DFT results

| crystal | symmetry | functional | mean electron mass [m_e] |
|---|---|---|---|
| ordered NaIn0.5Ga0.5Se2 | I-4 | GGA-PBEsol | 0.20 |